Computed values

Ni_2 supported on β-Si₃N₄ (101̄0) with 4.5 NH₂ per nm² and 4.5 NH per nm², energetically best mounded or standing shape | r2SCAN+rVV10 (remark: may include a change of the surface itself; an atom lies within the surface) | d_min(Ni-Ni) in the cluster 2.20 Å | d_min(N_surf) 2.02 Å | Bader charge transfer from the cluster to the support (positive when the cluster loses electrons) -0.05 e | Hirshfeld-partitioned net spin moment on the supported cluster 1.9 μB | energy to detach the cluster from the support with its shape held frozen (positive if bound) 2.62 eV